compound; symmetry; case; functional; F vibrational energy ħω (lowest of three modes, frozen host lattice) [meV]; second-lowest of the three local vibrational mode energies of F (host atoms fixed) [meV]; energy of the highest of the three local vibrational modes of F in a frozen host lattice [meV]
Ta4N5; I4/m, no. 87; bound F–vacancy pair, with the vacancy on the N site,, most stable N vacancy site, F with 4 Ta and 12 N neighbors; r2SCAN; 27; 28; 28